Computed values

GaAlFe₄Ti₂ (Pmma), Ti-site Hf (Hf_Ti) (14-fold site), Hf doping level: 12.5% / r2SCAN (remark: doubtful: the cells may be in different spin or electronic states, so their differences needn't come from the stated change) / lattice constant a 4.269 Å / b 5.669 Å / cell parameter along the c axis 8.547 Å / mean distance between the dopant and its 14 nearest neighbours 2.751 Å / relative change in volume per atom 2.873 %
thortveitite-type Sc₂Si₂O₇, Sc-site Pd (Pd_Sc), Pd doping level: 16.7% / HSE06 / lattice constant a 6.519 Å / b 8.489 Å / cell parameter along the c axis 4.688 Å / mean distance between the dopant and its 6 nearest neighbours 2.126 Å / relative change in volume per atom -0.103 %
Al₄N₂PAs (R3m) / r2SCAN / lattice constant a 3.486 Å / cell parameter along the c axis 35.22 Å
BeHgGeSe4 (I-4) / r2SCAN / lattice constant a 5.720 Å / cell parameter along the c axis 10.40 Å
Hg2PCl2 (C2/m), Pb substituting for P, 1 in 6 / r2SCAN / lattice constant a 9.389 Å / b 7.950 Å / cell parameter along the c axis 7.737 Å / mean distance between the dopant and its 4 nearest neighbours 2.727 Å / relative change in volume per atom 7.238 %
WCoPb₂O₆ (C2/m), Co-site Cr (Cr_Co), 1-in-4 replacement / r2SCAN (remark: not the ground state) / lattice constant a 9.769 Å / b 5.591 Å / cell parameter along the c axis 5.634 Å / mean distance between the dopant and its 6 nearest neighbours 2.010 Å / relative change in volume per atom -0.699 %
GaLa₅Te₈ (I4̄), La-site Y (Y_La) (site 2 of 2), 1-in-10 replacement / r2SCAN / lattice constant a 9.694 Å / cell parameter along the c axis 9.695 Å / mean distance between the dopant and its 8 nearest neighbours 3.301 Å / relative change in volume per atom -0.868 %
AlHf₂ (I4/mcm), Al-site Si (Si_Al), Si doping level: 25% / r2SCAN / lattice constant a 6.734 Å / cell parameter along the c axis 5.237 Å / mean distance between the dopant and its 10 nearest neighbours 2.796 Å / relative change in volume per atom -2.148 %
NiPd₃Fe₂ (C2/m) / PBEsol / lattice constant a 8.231 Å / b 3.772 Å / cell parameter along the c axis 5.260 Å / volumetric mass density 10.39 g cm⁻³ / average nearest-neighbour interatomic distance 2.606 Å / conventional unit cell angle β 106.6 degrees
Al₈Cu₂IrRu (P422) / r2SCAN / lattice constant a 5.969 Å / cell parameter along the c axis 5.070 Å
SnCdCu₂Te₄ (I4̄2m) / r2SCAN / lattice constant a 6.259 Å / cell parameter along the c axis 12.36 Å; vs measured: a = 6.196 Å (tetragonal)
MoCrNa₂O₄ (P2/m) / r2SCAN (remark: doubtful) / lattice constant a 5.308 Å / b 2.970 Å / cell parameter along the c axis 5.668 Å
ZnCdTe₂ (P3m1), Zn-site Ag (Ag_Zn), 1-in-9 replacement / r2SCAN / lattice constant a 4.464 Å / cell parameter along the c axis 7.403 Å / mean distance between the dopant and its 4 nearest neighbours 2.785 Å / relative change in volume per atom 0.310 %
Zr₂CuSb₃ (P4̄m2), Sb-site Sn (Sn_Sb) (8-fold site), 1-in-12 replacement / PBEsol / lattice constant a 3.878 Å / cell parameter along the c axis 8.570 Å / mean distance between the dopant and its 8 nearest neighbours 2.865 Å / relative change in volume per atom 0.205 %
Pd₂CoSc₃ (P4/mmm), Co-site Fe (Fe_Co), 1-in-4 replacement / PBEsol / lattice constant a 3.149 Å / cell parameter along the c axis 9.928 Å / mean distance between the dopant and its 8 nearest neighbours 2.686 Å / relative change in volume per atom -0.419 %
3R-TiLiS₂ (R3̄m), S-site Br (Br_S), Br doping level: 3.12% / r2SCAN / lattice constant a 3.477 Å / cell parameter along the c axis 18.41 Å / mean distance between the dopant and its 6 nearest neighbours 2.712 Å / relative change in volume per atom 0.883 %
Ti3MoC3N (Cm) / r2SCAN / lattice constant a 5.271 Å / b 3.044 Å / cell parameter along the c axis 10.12 Å / volumetric mass density 6.013 g cm⁻³ / average nearest-neighbour interatomic distance 2.142 Å / mean separation ⟨d⟩ between molybdenum and its 6 closest neighbors 2.171 Å
Ir₅W₄Ta (P4/mmm) / r2SCAN / lattice constant a 2.776 Å / cell parameter along the c axis 19.54 Å
CdFrCl₃ (P6₃/mmc), Cl-site Te (Te_Cl), 1-in-18 replacement / r2SCAN / lattice constant a 7.545 Å / cell parameter along the c axis 6.562 Å / mean distance between the dopant and its 2 nearest neighbours 2.870 Å / relative change in volume per atom 2.759 %
Co₄TaSc₃ (P4/mmm), Co-site Fe (Fe_Co) (8-fold site), 1-in-16 replacement / PBEsol / lattice constant a 3.065 Å / cell parameter along the c axis 12.36 Å / mean distance between the dopant and its 8 nearest neighbours 2.649 Å / relative change in volume per atom -0.212 %
β-MoMgO₄ (C2/m), O-site Se (Se_O) (site 1 of 5), 1-in-32 replacement / HSE06 / lattice constant a 10.51 Å / b 9.478 Å / cell parameter along the c axis 7.127 Å / mean nearest-neighbor distance dNN of the dopant site 2.288 Å / relative change in volume per atom 5.517 %
SnInSb (R3m) / r2SCAN / lattice constant a 4.286 Å / cell parameter along the c axis 33.75 Å
TaMo3Ge4Si4 (Pm), Ga substituting for Si (next to 3 Ge, 3 Mo, 2 Si and 1 Ta), 6.25% Ga / r2SCAN / lattice constant a 6.257 Å / b 3.386 Å / cell parameter along the c axis 8.616 Å / mean distance between the dopant and its 9 nearest neighbours 2.639 Å / relative change in volume per atom 0.372 %
Cu₂CaO₃ (Pmmn), Ca-site La (La_Ca), 1-in-8 replacement / r2SCAN / lattice constant a 4.091 Å / b 10.22 Å / cell parameter along the c axis 3.543 Å / mean distance between the dopant and its 6 nearest neighbours 2.452 Å / relative change in volume per atom 1.587 %
BiAu₄Pd₃ (I4/mmm) / r2SCAN / lattice constant a 4.108 Å / cell parameter along the c axis 16.80 Å
RuCu2Al6 (P-3m1) / r2SCAN / lattice constant a 4.040 Å / cell parameter along the c axis 10.25 Å / volumetric mass density 4.472 g cm⁻³ / average nearest-neighbour interatomic distance 2.486 Å / closest atom–atom distance 2.460 Å
TiHf2NbO8 (P1) / PBEsol / lattice constant a 5.562 Å / b 5.566 Å / cell parameter along the c axis 5.771 Å
Y3Co2Sn3 (P-1) / r2SCAN / lattice constant a 4.351 Å / b 5.043 Å / cell parameter along the c axis 8.523 Å
MoAl5 (P6322), Mn substituting for Mo, 25% Mn / r2SCAN / lattice constant a 4.848 Å / cell parameter along the c axis 8.776 Å / mean distance between the dopant and its 12 nearest neighbours 2.728 Å / relative change in volume per atom -1.663 %
β-As2Te3, Br substituting for As, 1 in 14 / r2SCAN+D3(BJ) / lattice constant a 4.092 Å / cell parameter along the c axis 29.51 Å / mean distance between the dopant and its 6 nearest neighbours 3.416 Å / relative change in volume per atom 1.603 %
IrSr₄O₆ (R3̄c), Ir-site Pb (Pb_Ir), 1-in-4 replacement / r2SCAN / lattice constant a 9.831 Å / cell parameter along the c axis 11.91 Å / mean distance between the dopant and its 6 nearest neighbours 2.195 Å / relative change in volume per atom 2.185 %
Cd2Zn2STe3 (Pm), Al substituting for Zn (next to 4 Te), 1 in 8 / r2SCAN / lattice constant a 7.110 Å / b 4.399 Å / cell parameter along the c axis 7.579 Å / mean distance between the dopant and its 4 nearest neighbours 2.665 Å / relative change in volume per atom 1.269 %